Compound & Symmetry & Method & Energy of formation [eV/atom] \\
\hline
Cu$_8$Li$_{15}$Sn$_6$ & P$\bar{3}$ & DFT-r2SCAN & -0.27 \\